Computed values

Formula	Space group	System	Theory	Result
Pd8MgSr3	R3m, No. 160	-	r2SCAN	shortest Pd–Pd distance 2.69 angstrom; distance between the nearest magnesium and palladium atoms 3.07 angstrom; distance between the nearest strontium and palladium atoms 3.11 angstrom
La6Rh2Sn	C2/m	-	r2SCAN	distance between the nearest lanthanum and rhodium atoms 2.53 angstrom; distance between the nearest lanthanum and tin atoms 3.42 angstrom
IrAmRa2O6	Fm-3m, No. 225	recoil-free γ-ray resonance absorption by iridium-193	r2SCAN	isomer shift (IS) at the Ir site relative to Ir metal -0.63 mm/s; Ir Mössbauer ΔEQ 0.00 mm/s
BiPt9Mn2	P4/mmm, No. 123	-	r2SCAN	E_f -0.3 eV per atom
SnAcRbS3	P21/m, No. 11	-	HSE06	computed minimum direct band gap 1.80 eV; computed band gap including spin-orbit coupling 1.66 eV; computed lowest direct bandgap including spin-orbit interaction 1.78 eV
IrFe2Cr	I4/mmm, No. 139	-	r2SCAN	mean net atomic charge of Cr from Bader analysis 0.79 e; mean net atomic charge of Fe from Bader analysis 0.30 e; mean net atomic charge of Ir from Bader analysis -1.38 e
Ac2AuP2O	C2/m	-	r²SCAN shifted to the HSE06 gap	n∞ 3.42; ε_inf 11.7; real refractive index (589 nm) 3.68; double refraction at long wavelengths 0.772; Δn(589 nm) 0.973; absorption threshold for vertical transitions at α = 1 μm⁻¹ 0.92 eV
Zn2Ag2Ba3P4	P-3m1, No. 164	-	r²SCAN+rVV10	reflectivity at 450 nm 38 %; reflectivity at 550 nm 42 %; reflectivity at 633 nm 39 %; reflectivity at 650 nm 38 %